[PBEsol] Hf2N2O in #12: shortest distance between two atoms = 2.046 Å
[PBEsol] Pt2GeCO2 in Pc: shortest distance between two atoms = 1.304 Å
[r2SCAN] In4GaAlN6 in Cm: shortest distance between two atoms = 1.893 Å
[LDA] Os2P2NCl in #7: shortest distance between two atoms = 1.831 Å